At the SCAN level, TiWRuC (P-6m2) shows a formation energy of -0.38 eV atom⁻¹.
According to DFT-PBEsol, MgCu4S3Te2 (R3m) has a formation energy of -0.21 eV atom⁻¹.
According to vdW-DF2, RhCu2In (I-4m2, #119) has a formation energy of -0.05 eV atom⁻¹.
According to DFT (LDA), Zr3IrNi2Zn3 (P-62m, #189) has a formation energy of -0.50 eV atom⁻¹.
At the DFT-HSE06 level, CdAlSbSe (R3m, #160) shows a formation energy of -0.55 eV atom⁻¹.
According to MACE-MPA-0 (machine-learned potential), MgIr2Al3 (P4/mmm, #123) has a formation energy of -0.62 eV atom⁻¹.
According to PET-MAD-S 1.6 (machine-learned potential), Nb7W (I4/mmm, #139) has a formation energy of -0.01 eV atom⁻¹.
According to PET-OMAD-S (machine-learned potential), CaMg5Sb4 (P-3m1, #164) has a formation energy of -0.56 eV atom⁻¹.
According to DFT-HSE06, Bi2N (I41/amd) has a formation energy of 0.83 eV atom⁻¹.
At the r2SCAN+SOC level, Fr2LuAgI3Br3 (Fmm2, #42) shows a formation energy of -1.70 eV atom⁻¹.
At the optB86b-vdW level, Ti3Pd3GeSi2 (P-62m, #189) shows a formation energy of -0.76 eV atom⁻¹.
At the vdW-DF3-opt2 level, YPt5As (P4/mmm) (remark: doubtful: it includes the strain energy of another functional's geometry) shows a formation energy of -0.70 eV atom⁻¹.
According to PET-OMAD-S (machine-learned potential), La3Zn3SiGe2 (R32) has a formation energy of -0.67 eV atom⁻¹.
According to OFR2, Ba2ScHfO6 (Fm-3m, #225) has a formation energy of -3.24 eV atom⁻¹.
At the vdW-DF-cx level, CaIn2TiO6 (R3, #146) (remark: doubtful: it includes the strain energy of another functional's geometry) shows a formation energy of -2.50 eV atom⁻¹.
At the vdW-DF-C09 level, Zn3CuO4 (Pm-3m, #221) shows a formation energy of -1.35 eV atom⁻¹.
According to AM05, chalcopyrite GaAlP2 has a formation energy of -0.47 eV atom⁻¹.
According to DFT-HSE06, Ru4Zn2GaGe (P4/mmm, #123) (remark: doubtful: it includes the strain energy of another functional's geometry) has a formation energy of -0.19 eV atom⁻¹.
At the r2SCAN+rVV10 level, Zn5S3SeTe (R3m, #160) (remark: doubtful: it includes the strain energy of another functional's geometry) shows a formation energy of -0.84 eV atom⁻¹.
According to DFT-HSE06, CsNaCdO2 (C2/m, #12) (remark: doubtful: it includes the strain energy of another functional's geometry) has a formation energy of -1.12 eV atom⁻¹.
According to DFT-PBEsol, YScB4 (Pmma, #51) ((2,2) superlattice) has a formation energy of -0.73 eV atom⁻¹.
According to DFT-PBEsol, Sc2CuAgSn2S6 (Cm, #8) has a formation energy of -1.01 eV atom⁻¹.
According to DFT-r2SCAN, Li2BaSrSb2 (P-4m2, #115) has a formation energy of -0.96 eV atom⁻¹.
At the PBEsol+SOC level, Hf4ZrRh (P4/mmm) (remark: doubtful: it includes the strain energy of another functional's geometry) shows a formation energy of -0.28 eV atom⁻¹.